* MoWSi2C4 (space group P3m1), 2 + 2 superlattice: LDA density of states N(E) averaged over approximately E_F ± 0.4 eV 0.408 states/eV per atom
* Mn₂CuCoSnGe (space group P6̄m2), 1 + 1 superlattice: GGA-PBE average volume per atom 14.2 Å³/atom
* ordered Ta₀.₂₅Nb₀.₇₅As₀.₅P₀.₅ (space group Pmm2): GGA-PBEsol average volume per atom 16.3 Å³/atom
* rock-salt ZrN (space group Fm-3m): WC density of states N(E) averaged over approximately E_F ± 0.4 eV 0.314 states/eV per atom
* VSnSe2S2 (space group P3m1), 2 + 2 superlattice: GGA-PBE density of states N(E) averaged over approximately E_F ± 0.4 eV 0.469 states/eV per atom, spin polarisation near the Fermi level 70.88 %, largest single-site spin moment (m_max) 1.522 μB
* W: GGA-PBE lattice parameter a 3.183 Å, density 18.94 g/cc, ⟨d_NN⟩ 2.756 Å, average nearest-neighbor distance around W (CN = 8) 2.756 Å; vs measured: a = 3.16 Å (powder, Debye-Scherrer X-ray diffraction), density 19.3 g/cm³ (bcc, wire)
* ordered Ta₀.₅Nb₀.₅As₀.₂₅P₀.₇₅ (space group Pm), 2 + 2 superlattice: MACE-MPA-0 (machine-learned potential) average volume per atom 16.0 Å³/atom
* ordered Mg₀.₂₅Cd₀.₂₅Zn₀.₅O (space group P3m1), 1 + 1 superlattice: GGA-PBEsol average volume per atom 12.9 Å³/atom
* GaTe, sheet, two layers, parallel, Te over Te: PBE+D3(BJ) adhesion energy between the two layers 0.188 J m-2
* ordered Cd₀.₅Hg₀.₅S₀.₅Te₀.₂₅Se₀.₂₅ (space group Pm), 1 + 1 superlattice: Stillinger-Weber (force field) bulk elastic modulus 54 GPa
* CsCdBr3 (space group P63/mmc): LAK effective mass of electrons 0.35 m₀
* ZnCdTi2C2Se2 (space group Pmm2), 2 + 2 superlattice: GGA-PBE density 5.008 g/cc, ⟨d_NN⟩ 2.161 Å, lattice parameter a 3.538 Å, cell length b 15.36 Å, unit-cell parameter c 5.559 Å, average nearest-neighbor distance around Cd (CN = 2) 2.258 Å